First-principles data

Ni(acac)2 adsorbed on Ni/Si-terminated NiSi(111) (acac: acetylacetonate) was studied in rev-vdW-DF2 (remark: an adsorbed state has a lower form, perhaps behind a barrier), where its shortest interfacial Ni–Si bond, adsorbate Ni to surface Si equals 2.80 Å, its shortest interfacial C–Si bond, adsorbate C to surface Si equals 2.00 Å, its shortest interfacial O–Si bond, adsorbate O to surface Si equals 1.77 Å, its longest intra-adsorbate C-C bond length equals 1.52 Å, its max. Ni-O bond length (adsorbate) equals 1.95 Å and its max. C-O bond length (adsorbate) equals 1.47 Å.

The O atom (of those within 4 Å) whose 1s level changes most at an O vacancy (charge 0) in non-crystalline In–Ga–Zn oxide with [In]:[Ga]:[Zn] = 4:1:1 was studied in LAK with a full core hole on r²SCAN geometries (remark: such values missed their lab check; a learned potential made the glass; some sites may ionize in a larger cell; some sites aren't minima in HSE06; some sites include a lasting rearrangement of the glass), where its highest O K-edge XAS centroid among 12 sites (528–548 eV window, 1 eV broadening, aligned to the experimental peak of ZnO) equals 538.78 eV, its 1-sigma spread of the intensity-weighted mean energy of the O K-edge absorption over 12 sites equals 0.23 eV, its O K-edge XANES onset energy shift with respect to the same atom in the defect-free host, 12-site average equals -0.26 eV, its ΔE_onset (O K-edge XAS, same atom with defect minus without, min over 12 sites) equals -0.78 eV, its defect-induced shift of the O K-edge XAS onset for the same atom (highest of 12 sites) equals 0.17 eV and its SD (1σ) of the shift in O K-edge XANES onset energy over 12 sites equals 0.26 eV.

Within ωB97M-V/SMD//B3LYP-D4, the aqueous cleavage of the Si-O bond of Si(OH)3-OAl(OH)3⁻ (a cluster model of a silicate of Al) by water (3 additional explicit water molecules, pure water, associative mechanism) (remark: this method missed its lab check; includes the metal's uptake of water; the metal may hold too few waters; forms with a further bridge, which can be much lower, were left out) is found to have a free energy of the pre-reaction complex with respect to the isolated reactants at 25 °C of -0.2 kJ/mol, a Gibbs activation energy ΔG‡ of TS1 measured from the separate reactants (2 H transfers with formation of the Si-O bond, 25 °C) of 109.5 kJ/mol, a ΔGIM relative to the sum of the isolated reactants (adduct intermediate, T = 25 °C) of 59.0 kJ/mol, a free energy of the second transition state (Si–O bond breaking) relative to the isolated reactants at 25 °C of 60.0 kJ/mol and a ΔG of the product complex vs. separated reactants (25 °C) of 20.6 kJ/mol.

a regular Al-O bond near the interface of Al2O3 on As-terminated In0.5Ga0.5As(001) (1.0 Å into the amorphous Al2O3 from interface 1, the upper As-terminated (001) face of In0.5Ga0.5As against Al2O3, total charge 0, reaction: Al-O + H2O → Al-OH + H-O) was studied in r²SCAN+rVV10 + transition-state theory with a kT/h prefactor (remark: one path at one site in one model; the bonds that change differ from those named; not checked against measurements), where its log10 of the ZPE-corrected reverse rate constant in s⁻¹ at 125 °C equals -20.0 and its log10 of the ZPE-corrected reverse rate constant in s⁻¹ at 400 °C equals -6.3.

the gas-phase dissociation Si2Br6 → SiBr3 + SiBr3 (parent molecule: hexabromodisilane) was studied in PBE0-D3(BJ)//ωB97X-D3(BJ) (remark: not checked against measurements), where its BDE at 0 K equals 3.04 eV.

TiO2 in its anatase form (C2/m film, (101) orientation, biaxial strain of +1%, with a, b, c as in ideal anatase) was studied in PBEsol (remark: not checked against measurements), where its unit cell parameter a equals 3.745 Å, its unit-cell edge length b equals 3.807 Å, its lattice constant c equals 9.622 Å, its cell volume divided by the number of formula units equals 34.30 Å3 and its max(abs(α − 90°), abs(β − 90°), abs(γ − 90°)) equals 0.8 degrees.

An H atom (neighbours Ga at 1.52 Å (which has 4 O); nearest O at 2.39 and 2.53 Å) at an O vacancy holding one H (charge -1; as H on metal; the missing O was bonded to 3 Ga; nearest metals Ga at 1.1 Å, Ga at 1.6 Å, Ga at 2.5 Å, Ga at 3.1 Å and Ga at 3.4 Å) in Ga2O3 in the amorphous phase was studied in LAK on r²SCAN geometries (remark: such values missed their lab check, which had only other elements; a learned potential made the glass; metals trap two of the electrons, and in HSE06 such forms are almost never as stable as charge +1), where its nuclear quadrupole coupling constant C_Q of ²H equals 0.086 MHz and its electric-field-gradient (EFG) asymmetry η equals 0.04.

Within ωB97M-V//r²SCAN+rVV10 with a CCSD(T) cluster correction, the reaction SiH4(g) + H* → SiH3* + H2(g) (exchange with a surface group; the molecule's Si atom gives one of its own H atoms to the leaving group, and takes the surface's) at a surface Si atom on H-covered Si(001)-2×1, strained by −1.5% in its plane (2.29 nm² cell) (remark: not checked against measurements) is found to have an activation barrier from the adsorbed state of 2.62 eV, a saddle-point energy relative to the separated reactants of 2.37 eV, an activation energy of the reverse reaction starting from the adsorbed products of 2.56 eV and an overall kinetic barrier for reaction and desorption (largest cumulative climb between any state and a later one) of 2.62 eV.

N incorporated on the O sublattice adjacent to an O vacancy (N_O–V_O) in cubic scandium oxide (q = -1) was studied in r2SCAN (remark: such values missed their lab check), where its O 1s EB(defective) − EB(pristine) in the initial-state picture for an atom 2.7 Å from the defect centre equals -0.31 eV, its O 1s EB(defective) − EB(pristine) in the initial-state picture for an atom 2.8 Å from the defect centre equals -0.24 eV, its O 1s EB(defective) − EB(pristine) in the initial-state picture for an atom 2.9 Å from the defect centre equals -0.33 eV, its O 1s EB(defective) − EB(pristine) in the initial-state picture for an atom 3.0 Å from the defect centre equals -0.31 eV, its O 1s EB(defective) − EB(pristine) in the initial-state picture for an atom 3.1 Å from the defect centre equals -0.23 eV and its O 1s EB(defective) − EB(pristine) in the initial-state picture for an atom 3.3 Å from the defect centre equals -0.23 eV.

Within HISS, oxygen interstitial in low-density a-InGaZnO4 with a density of 5.24 g cm⁻³ (at a site where it rests at charge 0 as a peroxide ion, with O bonded to Ga at 1.93 Å, Zn at 2.25 Å, In at 2.48 Å, and O bonded to Zn at 2.11 Å, In at 2.15 Å, Zn at 2.38 Å, Fermi level at the conduction band minimum, against ½O2) (remark: a learned potential made the glass; not checked against measurements, and a related check on crystals missed; one site in one model) is found to have an E^f (q = 0) of 0.64 eV and an E^f (q = -2) of -2.51 eV.

Within HSE06 on r²SCAN geometries, an O atom (bonded to 2 In and 1 Ga; 3.06 Å from the defect) at an O vacancy holding one H (charge -1; as H on metal; the missing O was bonded to 1 In, 1 Ga and 2 Zn; nearest metals In at 1.9 Å, Ga at 1.9 Å, Zn at 2.4 Å, Zn at 2.4 Å and Zn at 3.4 Å) in non-crystalline In–Ga–Zn oxide with [In]:[Ga]:[Zn] = 2:1:3 (remark: such values missed their lab check; a learned potential made the glass; it may ionize in a larger cell; metals trap two of the electrons, and in HSE06 such forms are almost never as stable as charge +1) is found to have a ¹⁷O QCC (C_Q) of 4.67 MHz.

Within LAK on r²SCAN geometries, an In atom (bonded to 4 O; 3.50 Å from the defect) at interstitial H (charge +1; as a hydroxyl; nearest metals Ga at 2.7 Å, In at 2.8 Å, In at 2.8 Å, In at 2.8 Å and Zn at 2.9 Å) in amorphous In-Ga-Zn oxide (In:Ga:Zn = 3:1:2) (remark: such values missed their lab check, which had only other elements; a learned potential made the glass; includes a lasting rearrangement of the glass) is found to have a ¹¹⁵In quadrupolar coupling constant C_Q of 184 MHz.